At the r2SCAN meta-GGA level, Sr8Mn4Ge7SiO4S24 (Cm) shows a ΔHf of -1.50 eV atom⁻¹. According to r2SCAN meta-GGA, K2Zn2O3 (P21/c) has a ΔHf of -1.55 eV atom⁻¹. According to r2SCAN meta-GGA, CaAu6Ge2 (P6/mmm) has a ΔHf of -0.14 eV atom⁻¹. According to r²SCAN+rVV10, Ga2SnTe4 (I-4) has a ΔHf of -0.27 eV atom⁻¹. At the r2SCAN meta-GGA level, Ba6Mg7 (R-3m) shows a ΔHf of -0.02 eV atom⁻¹. At the r2SCAN meta-GGA level, Bi3ScO6 (R-3) shows a ΔHf of -1.87 eV atom⁻¹. According to BEEF-vdW, MgVSi2O6 (C2/c) has a ΔHf of -2.59 eV atom⁻¹. At the r²SCAN+rVV10 level, Zr4PSe5 (C2/m) shows a ΔHf of -1.58 eV atom⁻¹. At the r2SCAN meta-GGA level, Ba3SrCa2W2O12 (P1) shows a ΔHf of -3.06 eV atom⁻¹. At the r2SCAN meta-GGA level, Mg8Sn (Cmcm) shows a ΔHf of -0.04 eV atom⁻¹. At the r²SCAN+rVV10 level, wurtzite GaAs (P63mc) shows a ΔHf of -0.43 eV atom⁻¹. When GaAs (F-43m) is measured, the formation enthalpy is -17 kcal/mol, or -0.369 eV/atom (298 K). According to r2SCAN meta-GGA, ThAu2Si2 (I4/mmm) has a ΔHf of -0.57 eV atom⁻¹. According to r2SCAN meta-GGA, YTa(AsO4)2(SO4) (Cc) has a ΔHf of -2.11 eV atom⁻¹. At the r2SCAN meta-GGA level, Sc5O2 (C2/c) shows a ΔHf of -1.79 eV atom⁻¹. At the r2SCAN meta-GGA level, Gd2PdAl6Si4 (R-3m) shows a ΔHf of -0.49 eV atom⁻¹. At the r2SCAN meta-GGA level, HfB (Cmcm) (no spin) shows a ΔHf of -0.78 eV atom⁻¹. As measured, HfB (phase not stated) has a formation enthalpy of -47 kcal/mol (298 K).